Computed values

PBE run on orthorhombic ZrHfSi₂O₈ [#21], uniaxial [100] strain of +1%, laterally clamped finished: elastic strain energy = 0.956 meV/atom, uniaxial normal stress (compression negative) = 2.661 GPa
LDA run on rock-salt LiH, -3% uniaxial strain parallel to [110] finished: elastic strain energy = 2.542 meV/atom, uniaxial normal stress (compression negative) = -3.659 GPa
Stillinger-Weber (force field) run on tetragonal Zn₄CdS₅ [#119], (110) biaxial strain, ε = +3% finished: elastic strain energy = 10.19 meV/atom, average in-plane normal stress (+ tensile, − compressive) = 2.678 GPa
SevenNet-0 (machine-learned potential) run on orthorhombic NbTaO₅ [#25], (100) biaxial strain, ε = -1% finished: elastic strain energy = 2.547 meV/atom, average in-plane normal stress (+ tensile, − compressive) = -2.907 GPa
r2SCAN run on rhombohedral CdMgSe₂ [#160], +1% biaxial (101̄0) strain at constant perpendicular cell length finished: elastic strain energy = 1.932 meV/atom, average in-plane normal stress (+ tensile, − compressive) = 1.097 GPa
r²SCAN+rVV10 run on trigonal Zn₄S₃O [#156], (0001) biaxial strain, ε = +2% (remark: doubtful: it includes the strain energy of another functional's geometry) finished: elastic strain energy = 5.344 meV/atom
PBE run on trigonal Ga₂BAs₃ [#156], (101̄0) biaxial strain, ε = +2.4% finished: elastic strain energy = 11.22 meV/atom, average in-plane normal stress (+ tensile, − compressive) = 3.619 GPa
PBEsol run on Cu2InAlO4 [C2/m], +1% uniaxial strain along [100], other dimensions held finished: elastic strain energy = 1.141 meV/atom
PET-OMAD-S (machine-learned potential) run on triclinic Si₂As₃PO₁₄ [#1], (001) biaxial strain, ε = +1% finished: elastic strain energy = 1.858 meV/atom, average in-plane normal stress (+ tensile, − compressive) = 2.815 GPa
PBE+D3(BJ) run on monoclinic PtZrS₄ [#10], [010], [001] shear strain component = +4.5% finished: elastic strain energy = 4.485 meV/atom, stress in shear = 1.623 GPa
PBEsol run on SnSi2Ge3 [Imm2], +2.4% biaxial strain in the (001) plane, other dimensions held finished: elastic strain energy = 12.46 meV/atom, average in-plane normal stress (+ tensile, − compressive) = 3.492 GPa
EAM (force field) run on cubic Ag [#225], -2% uniaxial strain parallel to [001] finished: elastic strain energy = 1.088 meV/atom, uniaxial normal stress (compression negative) = -0.975 GPa
EAM (force field) run on tetragonal FeNi₃ [#139], -0.75% uniaxial strain parallel to [110] finished: elastic strain energy = 0.901 meV/atom, uniaxial normal stress (compression negative) = -3.766 GPa
MACE-MPA-0 (machine-learned potential) run on orthorhombic In₇P₃Sb₄ [#44], +0.5% uniaxial strain parallel to [100] finished: elastic strain energy = 0.136 meV/atom, uniaxial normal stress (compression negative) = 0.276 GPa
vdW-DF2 run on AuIn4 [Ccce], +1% biaxial strain in the (010) plane (remark: doubtful) finished: elastic strain energy = 0.759 meV/atom
PET-MAD-S 1.6 (machine-learned potential) run on Ca2SrTi3O9 [Amm2], -1.5% uniaxial strain along [100] finished: elastic strain energy = 2.087 meV/atom, uniaxial normal stress (compression negative) = -3.806 GPa
PBE run on cubic AgYCs₂F₆ [#225], (110) biaxial strain, ε = +4.5% finished: elastic strain energy = 10.49 meV/atom, average in-plane normal stress (+ tensile, − compressive) = 1.732 GPa
SevenNet-0+D3(BJ) (machine-learned potential) run on monoclinic Hf₅S₆Se₄ [#8], -3% biaxial (001) strain at constant perpendicular cell length finished: elastic strain energy = 20.30 meV/atom, average in-plane normal stress (+ tensile, − compressive) = -5.173 GPa
PET-OMat-S (machine-learned potential) run on rhombohedral Ru₄Mn₂MoZr [#166], (0001) biaxial strain, ε = +0.75% finished: elastic strain energy = 1.932 meV/atom, average in-plane normal stress (+ tensile, − compressive) = 2.724 GPa
PET-OMat-S (machine-learned potential) run on hexagonal FeSe [P63/mmc], -0.75% biaxial strain in the (0001) plane finished: elastic strain energy = 0.833 meV/atom, average in-plane normal stress (+ tensile, − compressive) = -1.013 GPa
CHGNet 0.3.0 (machine-learned potential) run on trigonal GeSi₃C₃Sn [#156], (101̄0) biaxial strain, ε = +0.75% finished: elastic strain energy = 1.117 meV/atom, average in-plane normal stress (+ tensile, − compressive) = 1.553 GPa
GFN1-xTB (tight binding) run on kochkarite (PbBi4Te7) [P-3m1], +0.8% uniaxial strain along [11-20] finished: elastic strain energy = 0.200 meV/atom, uniaxial normal stress (compression negative) = 0.271 GPa
PET-OMat-S (machine-learned potential) run on trigonal Zn₆S₅Se [#156], (0001) biaxial strain, ε = +1.5% finished: elastic strain energy = 4.000 meV/atom, average in-plane normal stress (+ tensile, − compressive) = 2.006 GPa
MACE-MPA-0 (machine-learned potential) run on LiNbO3-type SnZnO₃ [#161], -1% uniaxial strain parallel to [112̄0] finished: elastic strain energy = 0.748 meV/atom, uniaxial normal stress (compression negative) = -2.036 GPa